Simulation summary

With r2SCAN, we obtain for Rh2CoIn [Fm-3m] a ΔEf of -0.2 eV atom⁻¹.
Calculations on NaSbF6 [Fm-3m] with HSE06 yield a ΔEf of -2.6 eV atom⁻¹. In experiments on it, the formation enthalpy is -2060 kJ/mol (298 K).
Calculations on PbLuAgF6 [Imm2] with HSE06 yield a ΔEf of -2.9 eV atom⁻¹.
Calculations on V2WO6 [P42/mnm] with r2SCAN yield a ΔEf of -2.5 eV atom⁻¹.
Calculations on LiTlCr2S4 [Imma] with PBE yield a ΔEf of -0.7 eV atom⁻¹.
With r2SCAN, we obtain for CeAu2Sn [Fm-3m] a ΔEf of -0.7 eV atom⁻¹.
With r2SCAN, we obtain for K2MnS2 [P4_2/mcm] a ΔEf of -1.3 eV atom⁻¹.
Calculations on SrZr2N2I4 [P2_1/m] with r²SCAN+rVV10 yield a ΔEf of -1.7 eV atom⁻¹.